Computed values

At the r²SCAN+D3(BJ) level, a 2D form of ZnI$_{2}$ [P4$_{2}$/nmc, tetragonal] (1 layer) shows an ionization energy of 6.3 eV.
At the DFT (PBE) level, a PbGeCSi(11$\bar{2}$0) slab [R3m, rhombohedral] (3.8 Å film) shows an electron affinity (EA) of 3.9 eV.
According to DFT-LDA, As substituting for S in Cd3SeS2 [Imm2] (1 in 10) (remark: doubtful) has a net magnetic moment of the simulation cell (spin only) of 0.178 μ_B and a maximum local spin moment of 0.031 μ_B.
According to DFT (PBEsol), the point defect I$_\text{S}$ (site 1 of 2) in Zn$_{5}$S$_{4}$Te [I$\bar{4}$m2, tetragonal] (12.5% I) has a calculated max. energy gap near E$_{F}$ of 0.305 eV and a calculated energy gap between occupied and unoccupied states of 0.000 eV.